DFT results

| compound | system | method | max. displacement in the slab as the SiHCl2 group gets clear [Å] |
|---|---|---|---|
| slab of Si(100)-(2×1) with each dimer atom capped by one H and HCl subsequently added at an areal density of 2.5 nm⁻² | recoil ejection of SiHCl2 from the surface, T = 0 K, supercell area 1.18 nm², one trajectory following a 4.356 eV outward normal recoil of the whole SiHCl2 species, with its Si atom 1.08 Å deeper than the topmost atom and 1 Si–Si bond to the surface | r²SCAN molecular dynamics | 0.31 |